Computed values

| crystal | case | functional | remark | core-level Ni 2p3/2 binding-energy shift (relative to the substrate's own line) [eV] | initial-state part of the Ni 2p3/2 shift (relative to the substrate's own line) [eV] | final-state (screening) part of the Ni 2p3/2 shift (relative to the substrate's own line) [eV] |
|---|---|---|---|---|---|---|
| bare, unpassivated NiSi(010) (space group No. 62, Pnma setting, b shortest) | surface Ni atom (bonded to 6 Si, and to Mo of the adsorbate; 1.3 Å below the adsorbate-free surface's top heavy atom) beside intact adsorbed MoO2Cl2, surface coverage 0.89 nm⁻² | r2SCAN ΔSCF on r2SCAN+rVV10 geometries | its lab check passed, but had no case like this; the thin slab distorts; the surface is metastable, as it has a lower form | -0.20 | -0.20 | 0.00 |